1. LaOI (P4/nmm): BEEF-vdW formation energy -3.0 eV/atom